{"formula": "YMn2Si2", "sg": "I4/mmm, no. 139", "case": "point defect Fe_Mn, 1 in 10", "xc": "DFT (r2SCAN)", "density of states N(E) averaged over approximately EF ± 0.4 eV [states/eV per atom]": 0.524, "spin polarisation of the electronic states near the Fermi level [%]": -20.04, "total spin moment ms of the cell [μB]": 21.58, "maximum local spin moment [μB]": 2.489}
{"formula": "Au2Zn2Al", "sg": "P2/c", "xc": "PBEsol+D3(BJ)", "density of states N(E) averaged over approximately EF ± 0.4 eV [states/eV per atom]": 0.282}
{"formula": "Ag17Cu3", "sg": "P1", "xc": "r²SCAN+rVV10", "remark": "doubtful", "density of states N(E) averaged over approximately EF ± 0.4 eV [states/eV per atom]": 0.235}
{"formula": "TiSi3TaC5", "sg": "P3m1, no. 156", "case": "point defect B_C (site 2 of 5), 1 in 20", "xc": "DFT (r2SCAN)", "density of states N(E) averaged over approximately EF ± 0.4 eV [states/eV per atom]": 0.194}
{"formula": "La2CoGe2", "sg": "C2/m, no. 12", "xc": "hybrid DFT (HSE06)", "density of states N(E) averaged over approximately EF ± 0.4 eV [states/eV per atom]": 0.488}
{"formula": "B2 IrAl", "sg": "Pm-3m", "case": "Ti substituting for Al, 1 in 16", "xc": "optB86b-vdW", "remark": "doubtful: the average over energy may be far from the value at the Fermi level itself, and can even change the other way", "density of states N(E) averaged over approximately EF ± 0.4 eV [states/eV per atom]": 0.478}
{"formula": "Hf7ZrN8", "sg": "P-1", "xc": "DFT (r2SCAN)", "density of states N(E) averaged over approximately EF ± 0.4 eV [states/eV per atom]": 0.304}
{"formula": "MgTi2Pt2CuZn2", "sg": "P-4m2, no. 115", "case": "neutral point defect Cu_Ti, 32-atom cell", "xc": "DFT (r2SCAN)", "density of states N(E) averaged over approximately EF ± 0.4 eV [states/eV per atom]": 0.535}
{"formula": "Ag2HgGeS2Te2", "sg": "Fmm2, no. 42", "case": "point defect Sb_Te, 1 in 8", "xc": "WC", "density of states N(E) averaged over approximately EF ± 0.4 eV [states/eV per atom]": 0.158}
{"formula": "fluorite-type PtSn2", "case": "point defect Ag_Sn, 1 in 16", "xc": "DFT-PBEsol", "density of states N(E) averaged over approximately EF ± 0.4 eV [states/eV per atom]": 0.341}
{"formula": "CrB-type YSi", "sg": "Cmcm", "case": "In substituting for Si, 1 in 16", "xc": "DFT (r2SCAN)", "density of states N(E) averaged over approximately EF ± 0.4 eV [states/eV per atom]": 0.510}
{"formula": "Ti2MoC3", "sg": "Pnma", "xc": "hybrid DFT (HSE06)", "density of states N(E) averaged over approximately EF ± 0.4 eV [states/eV per atom]": 0.255}
{"formula": "WP2", "sg": "Cmc21", "case": "S substituting for P (4-fold site), 1 in 24", "xc": "DFT (LDA)", "density of states N(E) averaged over approximately EF ± 0.4 eV [states/eV per atom]": 0.191}
{"formula": "Sr2Pd3ZnSi4", "sg": "P-4m2, no. 115", "case": "point defect As_Si (site 2 of 3), 5% As", "xc": "HISS", "density of states N(E) averaged over approximately EF ± 0.4 eV [states/eV per atom]": 0.301}
{"formula": "SrMg2Cu2Sn2", "sg": "R-3m, no. 166", "case": "point defect Ag_Mg, 1 in 8", "xc": "r²SCAN+D3(BJ)", "remark": "doubtful: this method may have relaxed the cell to another structure than the given one", "density of states N(E) averaged over approximately EF ± 0.4 eV [states/eV per atom]": 0.233}
{"formula": "SrZn2Al5", "sg": "Immm, no. 71", "case": "point defect Ga_Al (7-fold site), 1 in 20", "xc": "optB88-vdW", "density of states N(E) averaged over approximately EF ± 0.4 eV [states/eV per atom]": 0.270}